{"compound": "amorphous SiO₂ film surface with an areal OH density of 4.1/nm²", "system": "Hf(NO3)4 adsorbed on a full inhibitor layer of bis(dimethylamino)dimethylsilane (bound by SiMe2(NMe2)2 + H* → SiC4H12N* + C2H7N; 2.1 per nm²), 1.45 nm² supercell", "method": "HSE06-D3(BJ)//r2SCAN+rVV10", "remark": "not checked against measurements; one patch of a glass that a learned potential made; the slab has a lower form", "adsorption energy for molecular (undissociated) adsorption, negative if favourable [eV]": -0.52}